First-principles data

DFT (PBE) run on Zn2SnSiO6 (R3), -2.4% (0001) biaxial strain finished: electron effective mass = 0.26 m₀
DFT (PBE) run on K4LiGaF8 (C2/m) finished: electron effective mass = 0.76 m₀
DFT (PBEsol) run on Cs3YBr6 (Fm-3m), under an applied pressure of 1.5 GPa finished: electron effective mass = 0.37 m₀
PBE+D3 run on monoclinic Ag2CO3, [100], [010] shear strain component = +2.4% finished: electron effective mass = 0.74 m₀
DFT (PBE) run on La2Ti2O7 pyrochlore finished: electron effective mass = 0.93 m₀
rSCAN run on SnGeSi2O8 (Imm2), +2% (001) biaxial strain finished: electron effective mass = 0.31 m₀
r2SCAN meta-GGA run on InGa4Al3N8 (Cm), +3% [001] uniaxial strain, lateral dimensions fixed finished: electron effective mass = 0.20 m₀
DFT (PBE) run on NaLaHf2O6 (Amm2) finished: electron effective mass = 1.00 m₀